DFT results

| Crystal | Symmetry | Case | Theory | Remark | Result |
|---|---|---|---|---|---|
| monoclinic Ca₂HgBr₆ | C2/m | isolated sheet, 1 layer | HSE06+D3(BJ) | - | valence band maximum below the vacuum level 7.91 eV |
| (101̄1) rhombohedral Pd₂CuSn₄ surface | R3̄m | 3.7 Å film | DFT-HSE06 | doubtful: it includes the strain energy of another functional's geometry | surface energy γ 0.69 J/m² |
| Cs2MgCdP2 | P-4m2 | - | DFT-r2SCAN | - | unit cell dimension a 4.522 angstrom; unit-cell parameter c 8.681 angstrom |
| (001) monoclinic ordered W₀.₈Mo₀.₂Si₂ surface | C2/m | 14.8 Å film | DFT-r2SCAN | - | surface energy γ 2.28 J/m² |
| CsRbH2Br2Cl2 | C2 | - | DFT-r2SCAN | - | Debye temperature (elastic) 140.9 K |
| YMn2Al5 | I4/mmm | neutral Y-on-Al antisite (12-fold site), 32-atom cell | DFT-r2SCAN | doubtful | total spin moment m_s of the cell 25.46 Bohr magnetons |
| monoclinic Y₃RhPd₂In₂Sn | Cm | - | HISS | - | near-Fermi-level density of states (DOS, window half-width ≈ 0.4 eV) 0.489 states/eV per atom |
| rhombohedral Ca₃ZnMnO₆ | R3̄c | substitutional cobalt on the zinc site, 1 in 4 | DFT-HSE06 | not the ground state; doubtful | calculated largest energy gap near the Fermi level 3.430 eV |
| Mn4Rh4Co3IrSi4 | P-43m | - | DFT-HSE06 | - | magnetization M 1.26 μB per atom |
| rhombohedral SrIrZnGa | R3m | neutral iridium vacancy, 32-atom cell, from the pure elements | GAM | doubtful: it includes the strain energy of another functional's geometry | formation enthalpy 0.80 eV |
| FeSi-type ruthenium monosilicide | P2₁3 | substitutional cadmium on the silicon site, 1 in 16 | DFT-r2SCAN | - | unit cell dimension a 4.738 angstrom; ⟨d_NN⟩ (dopant site, 13-fold coordination) 2.780 angstrom; volume change per atom 1.901 % |
| V2CdBr6 | - | neutral Br vacancy (next to 3 V) in a sheet, 27-atom cell | DFT-r2SCAN | not the ground state | out-of-plane distance between the outermost atoms 3.117 angstrom; mean outward relaxation of the nearest neighbours around the defect -0.006 angstrom; largest displacement of a host atom 0.092 angstrom |